First-principles data

Compound & Symmetry & Functional & Result \\
\hline
monoclinic C16H18O8Zn & C2, no. 5 & r²SCAN+rVV10 & nearest neighbours (H–O) 0.98 Å; nearest neighbours (H–C) 1.08 Å; nearest neighbours (C–O) 1.26 Å; nearest neighbours (Zn–O) 1.99 Å \\
cubic NiPdPtGa & F-43m, no. 216 & r²SCAN & electrons per atom (filled shells, Ga 4s) 1.2; band centre from the Fermi level (filled shells, Ga 4s) -7.67 eV; electrons per atom (filled shells, Ga 4p) 2.3; band centre from the Fermi level (filled shells, Ga 4p) -4.48 eV \\
monoclinic Ni6RhGe & C2/m, no. 12 & r²SCAN & electrons per atom (filled shells, Ni 3d) 8.8; band centre from the Fermi level (filled shells, Ni 3d) -2.13 eV; electrons per atom (filled shells, Rh 4d) 8.3; band centre from the Fermi level (filled shells, Rh 4d) -3.19 eV; electrons per atom (filled shells, Ge 4s) 1.5; band centre from the Fermi level (filled shells, Ge 4s) -10.12 eV \\
Bi2S6O21 & P-1 & r²SCAN & bulk over shear modulus 1.82; longitudinal sound speed 3.73 km/s; transverse sound speed 2.10 km/s; mean sound speed 2.33 km/s; Debye temperature 292 K; minimum lattice thermal conductivity 0.78 W/(m K) \\
orthorhombic Ag2SbSeS2 & Cmc2_1, no. 36 & r²SCAN+rVV10 & volume 25.3 Å³/atom \\
Na4TbY3S8 & R-3m & r²SCAN & electron density of states mass 1.4 m_e; effective density of conduction states at 300 K 4.1e+19 per cm³; distance to the next conduction band 0.00 eV; hole mass 1.1 m_e; hole density of states mass 2.2 m_e; effective density of valence states at 300 K 8.4e+19 per cm³ \\
orthorhombic NbNiRu & Amm2, no. 38 & r²SCAN & absorption of a small sphere in water (400 to 700 nm) 7.6 μm²/μm³; absorption of a small sphere in water (700 to 1350 nm) 2.6 μm²/μm³ \\
La2Au4Al3Sn & P-4m2 & r²SCAN & interband ε2 (3 eV) 9.7; interband ε2 (5 eV) 7.8 \\